Simulation summary

scalar-relativistic MP2 gives an isolated neutral Se–Rb atom pair (lowest-energy electronic solution found, head-on encounter, energy as E_CM) (remark: not checked against measurements) a turning-point distance for a collision energy of 1 eV of 2.110 Å, a turning-point distance for a collision energy of 3 eV of 1.978 Å, a turning-point distance for a collision energy of 10 eV of 1.726 Å, a turning-point distance for a collision energy of 30 eV of 1.435 Å, a turning-point distance for a collision energy of 100 eV of 1.127 Å and a turning-point distance for a collision energy of 300 eV of 0.855 Å.
scalar-relativistic PBE0 gives an isolated neutral Cs–La atom pair (lowest-energy electronic solution found, head-on encounter, energy as E_CM) (remark: not checked against measurements) a turning-point distance for a collision energy of 1 eV of 2.575 Å, a turning-point distance for a collision energy of 3 eV of 2.353 Å, a turning-point distance for a collision energy of 10 eV of 2.049 Å, a turning-point distance for a collision energy of 30 eV of 1.730 Å, a turning-point distance for a collision energy of 100 eV of 1.369 Å and a turning-point distance for a collision energy of 300 eV of 1.039 Å.
scalar-relativistic CCSD(T) predicts that an isolated neutral N–I atom pair (lowest-energy electronic solution found, head-on encounter, energy as E_CM) (remark: not checked against measurements) has a turning-point distance for a collision energy of 1000 eV of 0.4587 Å and a turning-point distance for a collision energy of 3000 eV of 0.2924 Å.
scalar-relativistic MP2 gives an isolated neutral O–Mg atom pair (lowest-energy electronic solution found, head-on encounter, energy as E_CM) (remark: not checked against measurements; less sure, as one determinant describes the pair poorly) a turning-point distance for a collision energy of 1 eV of 1.380 Å and a turning-point distance for a collision energy of 3 eV of 1.305 Å.
scalar-relativistic r2SCAN gives an isolated neutral Li–I atom pair (lowest-energy electronic solution found, head-on encounter, energy as E_CM) (remark: not checked against measurements) a turning-point distance for a collision energy of 1 eV of 1.632 Å, a turning-point distance for a collision energy of 3 eV of 1.543 Å, a turning-point distance for a collision energy of 10 eV of 1.345 Å, a turning-point distance for a collision energy of 30 eV of 1.069 Å, a turning-point distance for a collision energy of 100 eV of 0.773 Å and a turning-point distance for a collision energy of 300 eV of 0.547 Å.
scalar-relativistic MP2 gives a homonuclear pair of neutral potassium atoms in isolation (lowest-energy electronic solution found, head-on encounter, energy as E_CM) (remark: not checked against measurements) a turning-point distance for a collision energy of 1000 eV of 0.4687 Å and a turning-point distance for a collision energy of 3000 eV of 0.3038 Å.
scalar-relativistic LDA gives an isolated neutral Kr–Xe atom pair (lowest-energy electronic solution found, head-on encounter, energy as E_CM) (remark: the same calculation in r2SCAN missed its lab check on noble gases' repulsion below 80 eV) a turning-point distance for a collision energy of 1000 eV of 0.695 Å and a turning-point distance for a collision energy of 3000 eV of 0.4868 Å.
scalar-relativistic MP2 predicts that an isolated neutral V–Sr atom pair (lowest-energy electronic solution found, head-on encounter, energy as E_CM) (remark: not checked against measurements; far from CCSD(T), as second order isn't enough) has a turning-point distance for a collision energy of 10 eV of 1.584 Å.